Within B3LYP-D4/C-PCM with 12 explicit outer waters, aqueous [Ru(C6H4O2)(H2O)4]⁺ (octahedral, doublet, ligand bound by 2 phenolic O; ligand, in any protonation state: catecholate) is found to have a mean bond length from Ru to the ligand's phenolic O of 2.002 Å, an average Ru–OH₂ bond length of 2.103 Å, a number of hydrogen bonds donated to outer-sphere water molecules of 8 and a number of H-bonds accepted by the solute from the outer waters of 5.